GaAs (F-43m) with Te on 1.56% of the As sites (3.4×10²⁰ cm⁻³), periodic array of neutral dopants, at the undoped r2SCAN lattice, no spin-orbit coupling | r2SCAN meta-GGA (remark: the same calculation in HSE06 missed its lab check; the sampled k-points may miss some valleys) | Fermi energy E_F above the valence-band maximum (VBM): 1.550 eV | energy upshift ΔE of the fundamental absorption edge: 0.667 eV | electron effective mass from the plasma frequency: 0.177 m₀ | ω_p (unscreened): 1.64 eV
bulk GaAs (F-43m) in which 1.56% of the gallium sites are occupied by germanium (impurity density 3.4×10²⁰ cm⁻³), periodically doped with neutral impurities, r2SCAN cell parameters from before doping, excluding SOC | TASK on r2SCAN geometries (remark: the same calculation in HSE06 missed its lab check; the Fermi level is uncertain; the sampled k-points may miss some valleys) | Fermi energy E_F above the valence-band maximum (VBM): 2.127 eV | energy upshift ΔE of the fundamental absorption edge: 0.637 eV
Ge (Fd-3m) with Bi on 0.781% of the Ge sites (3.4×10²⁰ cm⁻³), periodic array of neutral dopants, at the undoped r2SCAN lattice, no spin-orbit coupling, conduction band edge taken at L | TASK on r2SCAN geometries (remark: the same calculation in HSE06 missed its lab check; the sampled k-points may miss some valleys) | Fermi energy E_F above the valence-band maximum (VBM): 1.026 eV | energy upshift ΔE of the fundamental absorption edge: 0.341 eV | electron effective mass from the plasma frequency: 0.157 m₀ | ω_p (unscreened): 1.73 eV
bulk GaAs (F-43m) in which 3.7% of the gallium sites are occupied by tin (impurity density 8.1×10²⁰ cm⁻³), periodically doped with neutral impurities, r2SCAN cell parameters from before doping, excluding SOC | HSE06 on r2SCAN geometries (remark: this method missed its lab check; the sampled k-points may miss some valleys) | Fermi energy E_F above the valence-band maximum (VBM): 2.013 eV | energy upshift ΔE of the fundamental absorption edge: 0.742 eV | electron effective mass from the plasma frequency: 0.206 m₀ | ω_p (unscreened): 2.34 eV
F-43m SiGe with [Sb_Ge] = 1.5×10²¹ cm⁻³ (6.25% of Ge sites), ordered alloy supercell, periodic charge-neutral doping, pristine r2SCAN lattice constants, SOC not included | LAK on r2SCAN geometries (remark: the same calculation in HSE06 missed its lab check; the sampled k-points may miss some valleys) | Fermi energy E_F above the valence-band maximum (VBM): 1.435 eV | electron effective mass from the plasma frequency: 0.406 m₀ | ω_p (unscreened): 2.23 eV
In2O3 (cubic, Ia-3) with a substitutional Ti content of 9.5×10²⁰/cm³ (3.12% of In lattice sites), neutral dopant in a periodic supercell, site coordinated by 6 O, undoped r2SCAN lattice parameters, site symmetry 2, without SOC | HSE06 on r2SCAN geometries (remark: this method missed its lab check; another form is close in energy, and other methods may prefer it) | Fermi energy E_F above the valence-band maximum (VBM): 3.749 eV | energy upshift ΔE of the fundamental absorption edge: 1.174 eV | electron effective mass from the plasma frequency: 0.383 m₀ | ω_p (unscreened): 1.85 eV
4H-SiC (P63mc) with P on 2.08% of the Si sites (1.0×10²¹ cm⁻³), periodic array of neutral dopants, site beside 4 C (quasi-cubic), at the undoped r2SCAN lattice, site symmetry 3m, no spin-orbit coupling | r2SCAN meta-GGA (remark: the same calculation in HSE06 missed its lab check; another form is close in energy, and other methods may prefer it) | Fermi energy E_F above the valence-band maximum (VBM): 2.922 eV | electron effective mass from the plasma frequency: 0.442 m₀ | ω_p (unscreened): 1.77 eV
hexagonal ZnO (P63mc) with Nb substituting for 2.78% of the Zn atoms (1.2×10²¹ cm⁻³), periodic array of neutral dopants, at the undoped r2SCAN lattice, site symmetry m, no spin-orbit coupling | TASK on r2SCAN geometries (remark: the same calculation in HSE06 missed its lab check; another form is close in energy, and other methods may prefer it) | Fermi energy E_F above the valence-band maximum (VBM): 3.182 eV | energy upshift ΔE of the fundamental absorption edge: 1.250 eV
Ce-doped β-Ga2O3 (C2/m, 4.17% of Ga sites substituted, 1.6×10²¹ cm⁻³), periodically repeated neutral dopants, site with 6 O neighbors and point symmetry m, r2SCAN lattice constants of the pristine host, no SOC | LAK on r2SCAN geometries (remark: the same calculation in HSE06 missed its lab check; dopant states pin the Fermi level, so the carrier count is an estimate) | Fermi energy E_F above the valence-band maximum (VBM): 3.782 eV | energy upshift ΔE of the fundamental absorption edge: 0.540 eV
silicon (space group Fd-3m) substitutionally doped with bismuth to 9.2×10²⁰ atoms/cm³ (1.85 atomic percent), periodically doped with neutral impurities, r2SCAN cell parameters from before doping, excluding SOC | LAK on r2SCAN geometries (remark: the same calculation in HSE06 missed its lab check) | Fermi energy E_F above the valence-band maximum (VBM): 1.311 eV | electron effective mass from the plasma frequency: 0.387 m₀ | ω_p (unscreened): 1.81 eV
InGaZnO4 (space group R3m) doped with 3.1×10²¹ cm⁻³ Nb on 25% of the Ga sites, periodically doped crystal, Ga and Zn segregated by layer, neutral dopants in a C_s configuration, cell held at the pristine r2SCAN size and shape, no spin-orbit interaction | LAK on r2SCAN geometries (remark: the same calculation in HSE06 missed its lab check; another form is close in energy, and other methods may prefer it; the band is ill-defined, so it's taken as rigid; dopant states pin the Fermi level, so the carrier count is an estimate) | Fermi energy E_F above the valence-band maximum (VBM): 3.874 eV | energy upshift ΔE of the fundamental absorption edge: 1.892 eV
GaN (P63mc) with Ge on 6.25% of the Ga sites (2.7×10²¹ cm⁻³), periodic array of neutral dopants, at the undoped r2SCAN lattice, no spin-orbit coupling | LAK on r2SCAN geometries (remark: the same calculation in HSE06 missed its lab check; the Fermi level is uncertain) | Fermi energy E_F above the valence-band maximum (VBM): 4.344 eV | energy upshift ΔE of the fundamental absorption edge: 1.961 eV
InGaZnO4 (space group R3m) doped with 3.1×10²¹ cm⁻³ Hf on 25% of the In sites, crystal with separate Ga and Zn layers, neutral dopants in a periodic supercell, undoped r2SCAN lattice parameters, without SOC | LAK on r2SCAN geometries (remark: the same calculation in HSE06 missed its lab check) | Fermi energy E_F above the valence-band maximum (VBM): 3.877 eV | energy upshift ΔE of the fundamental absorption edge: 1.904 eV | electron effective mass from the plasma frequency: 0.695 m₀ | ω_p (unscreened): 2.47 eV
In2O3 (cubic, Ia-3) with a substitutional H content of 9.5×10²⁰/cm³ (2.08% of O lattice sites), periodically doped with neutral impurities, r2SCAN cell parameters from before doping, excluding SOC | HSE06 on r2SCAN geometries (remark: this method missed its lab check) | Fermi energy E_F above the valence-band maximum (VBM): 3.769 eV | energy upshift ΔE of the fundamental absorption edge: 1.195 eV | electron effective mass from the plasma frequency: 0.413 m₀ | ω_p (unscreened): 1.79 eV
F-43m SiGe with [Sb_Si] = 1.5×10²¹ cm⁻³ (6.25% of Si sites), ordered alloy supercell, periodic charge-neutral doping, pristine r2SCAN lattice constants, SOC not included | HSE06 on r2SCAN geometries (remark: this method missed its lab check; the sampled k-points may miss some valleys) | Fermi energy E_F above the valence-band maximum (VBM): 1.392 eV | electron effective mass from the plasma frequency: 0.375 m₀ | ω_p (unscreened): 2.32 eV
P42/mnm SnO2 with [As_Sn] = 1.7×10²¹ cm⁻³ (6.25% of Sn sites), periodically doped with neutral impurities, r2SCAN cell parameters from before doping, excluding SOC | HSE06 on r2SCAN geometries (remark: this method missed its lab check; the Fermi level is uncertain) | Fermi energy E_F above the valence-band maximum (VBM): 3.661 eV | energy upshift ΔE of the fundamental absorption edge: 1.070 eV
hexagonal ZnO (P63mc) with Sb substituting for 2.78% of the Zn atoms (1.2×10²¹ cm⁻³), periodic dopant array, charge state q = 0, cell fixed to the undoped r2SCAN lattice, local symmetry 3m, no SOC | LAK on r2SCAN geometries (remark: the same calculation in HSE06 missed its lab check; another form is close in energy, and other methods may prefer it) | Fermi energy E_F above the valence-band maximum (VBM): 2.651 eV | energy upshift ΔE of the fundamental absorption edge: 1.324 eV | electron effective mass from the plasma frequency: 0.539 m₀ | ω_p (unscreened): 1.73 eV
InGaZnO4 (R3m) with Ce on 25% of the In sites (3.1×10²¹ cm⁻³), crystal with Ga and Zn in separate layers, periodic array of neutral dopants, at the undoped r2SCAN lattice, no spin-orbit coupling | TASK on r2SCAN geometries (remark: the same calculation in HSE06 missed its lab check; dopant states pin the Fermi level, so the carrier count is an estimate) | Fermi energy E_F above the valence-band maximum (VBM): 3.565 eV | energy upshift ΔE of the fundamental absorption edge: 0.900 eV
bulk InAs (F-43m) in which 3.7% of the indium sites are occupied by silicon (impurity density 6.6×10²⁰ cm⁻³), regular array of uncharged dopant atoms, r2SCAN+rVV10-optimized cell of the undoped host, spin-orbit effects omitted | LAK on r2SCAN geometries (remark: the same calculation in HSE06 missed its lab check; the band is ill-defined at some k-points; the Fermi level is uncertain; the sampled k-points may miss some valleys) | Fermi energy E_F above the valence-band maximum (VBM): 1.714 eV | energy upshift ΔE of the fundamental absorption edge: 1.245 eV
In2O3 (cubic, Ia-3) with a substitutional Si content of 9.5×10²⁰/cm³ (3.12% of In lattice sites), neutral dopant in a periodic supercell, site coordinated by 6 O, undoped r2SCAN lattice parameters, site symmetry -3, without SOC | HSE06 on r2SCAN geometries (remark: this method missed its lab check; another form is close in energy, and other methods may prefer it) | Fermi energy E_F above the valence-band maximum (VBM): 3.619 eV | energy upshift ΔE of the fundamental absorption edge: 1.044 eV | electron effective mass from the plasma frequency: 0.376 m₀ | ω_p (unscreened): 1.87 eV
hexagonal ZnO (P63mc) with Hf substituting for 2.78% of the Zn atoms (1.2×10²¹ cm⁻³), periodically doped with neutral impurities, r2SCAN cell parameters from before doping, excluding SOC | TASK on r2SCAN geometries (remark: the same calculation in HSE06 missed its lab check) | Fermi energy E_F above the valence-band maximum (VBM): 3.530 eV | energy upshift ΔE of the fundamental absorption edge: 1.682 eV | electron effective mass from the plasma frequency: 0.548 m₀ | ω_p (unscreened): 2.43 eV
bulk GaAs (F-43m) in which 3.7% of the arsenic sites are occupied by tellurium (impurity density 8.1×10²⁰ cm⁻³), periodically doped with neutral impurities, r2SCAN cell parameters from before doping, excluding SOC | HSE06 on r2SCAN geometries (remark: this method missed its lab check; the sampled k-points may miss some valleys) | Fermi energy E_F above the valence-band maximum (VBM): 2.066 eV | energy upshift ΔE of the fundamental absorption edge: 0.794 eV | electron effective mass from the plasma frequency: 0.203 m₀ | ω_p (unscreened): 2.35 eV
Si-substituted R3m InGaZnO4 (In-site fraction 4%, dopant density 4.9×10²⁰ cm⁻³), crystal with separate Ga and Zn layers, neutral dopants in a periodic supercell, undoped r2SCAN lattice parameters, without SOC | TASK on r2SCAN geometries (remark: the same calculation in HSE06 missed its lab check) | Fermi energy E_F above the valence-band maximum (VBM): 3.317 eV | energy upshift ΔE of the fundamental absorption edge: 0.655 eV | electron effective mass from the plasma frequency: 0.372 m₀ | ω_p (unscreened): 1.35 eV
silicon (space group Fd-3m) substitutionally doped with antimony to 3.9×10²⁰ atoms/cm³ (0.781 atomic percent), periodically doped with neutral impurities, r2SCAN cell parameters from before doping, excluding SOC | r2SCAN meta-GGA (remark: the same calculation in HSE06 missed its lab check) | Fermi energy E_F above the valence-band maximum (VBM): 0.927 eV | electron effective mass from the plasma frequency: 0.338 m₀ | ω_p (unscreened): 1.26 eV